| Formula | Symmetry | Functional | Density [g/cm³] | Energy above competing phases [meV/atom] | Cohesive energy [eV/atom] |
|---|---|---|---|---|---|
| Ag2AsSe3 | P-1 | r²SCAN | 5.93 | 31 | 2.81 |